compound & space group & theory & result \\
\hline
LaSrRbBr$_{6}$ & P$\bar{3}$1c & r2SCAN+rVV10 & field gradient Vzz (Rb) 1.02 ×10²¹ V/m²; field gradient's asymmetry (Rb) 0.00; quadrupole coupling size (Rb) 3.29 MHz; highest NQR line (Rb) 1.65 MHz; field gradient Vzz (Sr) 0.88 ×10²¹ V/m²; field gradient's asymmetry (Sr) 0.00 \\
Rb2PaNpO6 & P4/mmm & DFT-r2SCAN & field gradient Vzz (Rb) -0.01 ×10²¹ V/m²; field gradient's asymmetry (Rb) 0.00; quadrupole coupling size (Rb) 0.031 MHz; highest NQR line (Rb) 0.015 MHz \\